Calculated properties

| Compound | Space group | Case | observed | Method | Remark | Result |
|---|---|---|---|---|---|---|
| tetragonal CaPd₂GeSi | P4/nmm | - | - | r2SCAN+rVV10 | - | density of states within about 0.2 eV of the Fermi level 0.424 states/eV per atom |
| NbIr | P4/mmm | - | Young's modulus 268 GPa (L1_0) | GGA-PBEsol | - | density of states within about 0.2 eV of the Fermi level 0.795 states/eV per atom; mean Fermi velocity 6.319 10⁵ m/s; shear modulus (Hill average) 117.4 GPa; Young's modulus (Hill average) 309.6 GPa; elastic constant C11 471.2 GPa; elastic constant C12 147.6 GPa |
| orthorhombic SrCuSe₂ | Cmcm | +2.4% (001) biaxial strain | - | rVV10 | - | density of states within about 0.2 eV of the Fermi level 0.149 states/eV per atom |
| tetragonal Ba₂Ag₄Sn₃P | P4̄m2 | shear strain of +1.5% between the [110] and [001] directions | - | r²SCAN | - | density of states within about 0.2 eV of the Fermi level 0.414 states/eV per atom; energy relative to the unstrained cell 0.313 meV/atom; shear stress 0.281 GPa |
| tetragonal MgHfYAg | P4mm | in the MgHfZrAg lattice | - | optB88-vdW | - | density of states within about 0.2 eV of the Fermi level 1.045 states/eV per atom; mean Fermi velocity 2.784 10⁵ m/s |
| tetragonal La₂Pt₅Si₂ | P4/mmm | - | - | PBEsol+SOC | doubtful | density of states within about 0.2 eV of the Fermi level 0.484 states/eV per atom |
| K2N2Cl | C2/m | +0.75% uniaxial strain along [100] | - | LDA | - | density of states within about 0.2 eV of the Fermi level 0.483 states/eV per atom; energy relative to the unstrained cell 0.079 meV/atom; uniaxial stress, positive in tension 0.133 GPa |
| cubic W₃Au | Pm3̄n | +1.6% [111] uniaxial strain, lateral dimensions fixed | - | GGA-PBEsol | doubtful | density of states within about 0.2 eV of the Fermi level 0.639 states/eV per atom |
| BaSnCu2P2 | P-3m1 | - | - | WC | - | density of states within about 0.2 eV of the Fermi level 0.281 states/eV per atom |
| CaMn2NP | Cmcm | - | - | GGA-PBEsol | - | density of states within about 0.2 eV of the Fermi level 0.660 states/eV per atom; spin polarisation near the Fermi level -19.13 %; largest spin moment on one atom 0.992 μB; magnetocrystalline anisotropy (positive for an easy axis) -0.016 meV/atom; magnetocrystalline anisotropy per volume (positive for an easy axis) -0.204 MJ/m³; orbital moment of the most magnetic element 0.025 μB |
| trigonal CV₂ | P3̄m1 | - | - | r²SCAN | - | density of states within about 0.2 eV of the Fermi level 0.421 states/eV per atom; mean Fermi velocity 2.395 10⁵ m/s |
| tetragonal Os₄Pd₅ | I4/mmm | - | - | HSE | - | density of states within about 0.2 eV of the Fermi level 0.826 states/eV per atom |
| trigonal Mo₂PtS₆ | P3̄m1 | in the Zr₂PtS₆ lattice | - | LDA | - | density of states within about 0.2 eV of the Fermi level 0.554 states/eV per atom |
| Co4NiSi5 | P4/m | - | - | GGA-PBEsol | - | density of states within about 0.2 eV of the Fermi level 0.583 states/eV per atom; spin polarisation near the Fermi level 0.08 %; largest spin moment on one atom 0.147 μB |
| orthorhombic CuAu₅In₂ | Pmm2 | - | - | r²SCAN | doubtful: the k-mesh, or the interpolation on it, may be too coarse | density of states within about 0.2 eV of the Fermi level 0.310 states/eV per atom |
| rhombohedral Co₂NiAl₂ | R3m | - | - | r²SCAN | - | density of states within about 0.2 eV of the Fermi level 0.797 states/eV per atom; spin polarisation near the Fermi level -55.69 %; shear modulus (Hill average) 74.91 GPa; Young's modulus (Hill average) 193.5 GPa; elastic constant C11 297.8 GPa; elastic constant C12 89.11 GPa |